DFT results

With r2SCAN+rVV10, we obtain for the reaction Mo(MeCp)(CO)2(NO) → Mo(MeCp)(CO)(NO)* + CO* (Mo(MeCp)(CO)2(NO) = dicarbonyl(methylcyclopentadienyl)(nitrosyl)molybdenum) at a full inhibitor layer of butanethiol (bound by BuSH → C4H9* + S* + ½ H2; 2.7 per nm²) on bare W(110) surface (slab cell with a surface area of 1.48 nm²) (remark: the inhibitors move aside, over an unknown barrier) a Bader atomic charge of the W atom taking part in the reaction, at the transition state of 0.33 e, a Bader atomic charge of the Mo atom taking part in the reaction, at the transition state of 1.25 e and a Bader atomic charge of the C atom taking part in the reaction, at the transition state of 0.20 e.